Calculated properties

With r2SCAN meta-GGA, we obtain for Sr$_4$MgAu (space group P2$_1$/m) an electric field gradient asymmetry η at the magnesium nucleus of 0.51, a principal EFG component V$_{zz}$ at the Au site of 6.54 ×10²¹ V/m² and an electric field gradient asymmetry η at the gold nucleus of 0.91.
Calculations on Ag2HgSF2 (space group Cmcm) with r2SCAN meta-GGA yield a principal EFG component V$_{zz}$ at the Hg site of -54.5 ×10²¹ V/m², an electric field gradient asymmetry η at the mercury nucleus of 0.17, a Hg NQCC (absolute value) of 510 MHz and a frequency of the uppermost Hg NQR line of 256 MHz.
Calculations on BaAg$_2$SnSe$_2$S$_2$ (space group C2) with r²SCAN+rVV10 yield a root mean square displacement (RMSD) of Ag along the crystallographic a axis at 298 K of 0.166 angstrom, an RMS atomic displacement (Ag, b axis, 298 K) of 0.175 angstrom, an rms thermal displacement of Ag atoms parallel to c at 298 K of 0.144 angstrom, a root mean square displacement (RMSD) of Ba along the crystallographic a axis at 298 K of 0.124 angstrom, an RMS atomic displacement (Ba, b axis, 298 K) of 0.120 angstrom and an rms thermal displacement of Ba atoms parallel to c at 298 K of 0.132 angstrom.
Calculations on electrons in SrThBr6 (space group Pmma) with HSE06 + spin-orbit coupling yield a (PF/τ)_max (300 K) of 3.4 ×10¹⁰ W/(m K² s).
Calculations on Ag$_2$SiSe$_3$ (space group P2$_1$/c) with r²SCAN + spin-orbit coupling (remark: The undoped crystal's own electrons and holes change the coefficient by 10 μV/K or more up to 10¹⁸ per cm³ at 900 K, and the second set's often at heavier doping and lower temperature too. Those values hang on the gap, and on giving electrons and holes the same relaxation time. r2SCAN usually makes a gap too narrow. HSE06 gives these bands a gap of 1.68 eV) yield a carrier concentration n = p in the undoped material at 600 K of 7.5e+14 cm^-3.
With r²SCAN + spin-orbit coupling, we obtain for ScMnPt$_2$ (space group Pmmm) a MAE per unit volume of 2.16 MJ/m³ and a magnetic anisotropy ΔE of 0.88 meV per magnetic atom.
With r2SCAN meta-GGA, we obtain for V$_6$NiRu$_5$ (space group Imm2) a net magnetic moment μ of 0.00 Bohr magnetons per atom.
Calculations on La$_6$Al$_2$C (space group Fm$\bar{3}$m) with r2SCAN meta-GGA yield a shortest La–C bond length of 2.51 angstrom and a shortest La–Al bond length of 3.61 angstrom.
Calculations on RbFeIO6 (space group P312) with r2SCAN meta-GGA yield a saturation magnetic polarisation J$_s$ of 0.17 T.
With r²SCAN+U, we obtain for Co$_4$B$_6$O$_{13}$ (space group I$\bar{4}$3m) (at 300 K) a four-phonon scattering as a percentage of all scattering of heat-carrying phonons of 3.
With HSE06 + spin-orbit coupling, we obtain for holes in W2MoTe4Se2 (space group P3m1) an absolute Seebeck coefficient S(T = 300 K) at doping level N = 1e+21 cm⁻³ of 21 μV K⁻¹.
Calculations on AuIn$_2$S$_3$Cl (space group R$\bar{3}$m) with r2SCAN meta-GGA yield a principal EFG component V$_{zz}$ at the Au site of 40.7 ×10²¹ V/m², an electric field gradient asymmetry η at the gold nucleus of 0.00, an Au NQCC (absolute value) of 539 MHz and a frequency of the uppermost Au NQR line of 269 MHz.
Calculations on hafnium oxide (001) [Pbca] on silica(110) [I$\bar{4}$2d] with r²SCAN+rVV10 yield a W$_{sep}$ of 1.52 J m⁻² and an interfacial dipole shift of 0.31 eV.
With r²SCAN + spin-orbit coupling, we obtain for VCoIrZn (space group F$\bar{4}$3m) a MAE per unit volume of -0.42 MJ/m³ and a magnetic anisotropy ΔE of -0.14 meV per magnetic atom.
Calculations on the palladium(111)/silica(111) (α-cristobalite type) interface with r²SCAN+rVV10 with HSE06 band edges yield an n-type SBH of 3.20 eV. Experimentally, Pd on SiO2 (amorphous) has a Schottky barrier for electrons of 4.2 eV (film).
Calculations on $\mathrm{Nb_{La}}$ in lanthanum niobate (LaNbO$_4$) (space group I4$_1$/a) (in the growth that favours it most) with r²SCAN with HSE06 band edges yield a formation energy at the VBM for charge state +2 of -5.38 eV, a formation energy at the VBM for charge state +1 of -2.14 eV, a formation energy at the VBM for charge state 0 of 2.09 eV and a formation energy at the VBM for charge state -2 of 12.64 eV.
With r²SCAN with HSE06 band edges, we obtain for Ta on Zn's site in ZnInGaO4 (space group R3m) (in the growth that favours it most) (remark: further charges may be stable) a midgap formation energy of -2.44 eV.
Calculations on Hf$_3$Fe$_7$Co$_2$ (space group R$\bar{3}$m) with r²SCAN + spin-orbit coupling yield a MAE per unit volume of 1.39 MJ/m³, a magnetic anisotropy ΔE of 0.16 meV per magnetic atom and an anisotropy field of 2.9 T.
Calculations on an amorphous Sc$_{0.8}$Si$_{0.2}$O$_{1.6}$/1L-WS$_2$ stack with r2SCAN meta-GGA (remark: a learned potential made the glass; this method failed its lab check) yield a density of the insulating layer of 3.435 g/cm3 and an optical permittivity of the dielectric of 3.733.
With r²SCAN + spin-orbit coupling, we obtain for Ti$_2$CrPtN (space group P4/mmm) a μ$_{orb}$ of Cr (spins ∥ c) of 0.023 Bohr magnetons.
Calculations on CuAu2Zn6 (space group Immm) with r2SCAN meta-GGA yield a principal EFG component V$_{zz}$ at the Au site of 16.9 ×10²¹ V/m² and an electric field gradient asymmetry η at the gold nucleus of 0.47.
With r2SCAN meta-GGA, we obtain for Ba$_2$Ag$_4$Sn$_3$Bi (space group P$\bar{4}$m2) an elastic anisotropy (universal index) of 0.18.
Calculations on SrAgP (space group P63/mmc) with GW (G0W0@r²SCAN) yield a theoretical energy band gap of 0.95 eV.
With r2SCAN meta-GGA, we obtain for MgTiNiIr (space group F$\bar{4}$3m) a shear modulus μ of 49.2 GPa, an E-modulus of 135 GPa and an elastic anisotropy (universal index) of 4.6.